At the PBEsol level, substitutional bromine on the chlorine site in trigonal SrH12O6Cl2 (P321, no. 150) (1 in 4) shows a substitution energy of 0.36 eV.
According to HSE06, a sheet of Ge2ZrF8 (C2/m) (1 layer) has an ionization energy of 7.78 eV.